DFT-r2SCAN predicts that ordered Hf0.75Zr0.25Al3 [Amm2, orthorhombic] has an average bond length from Hf to its 12 closest atoms of 2.883 angstrom.
DFT-r2SCAN predicts that HfZrAl6 [Cmcm] has an average bond length from Hf to its 12 closest atoms of 2.889 angstrom.
DFT-PBE predicts that Hf1 Si8 Ta3 Ti4 [Pmm2, orthorhombic] has an average bond length from Hf to its 12 closest atoms of 2.942 angstrom.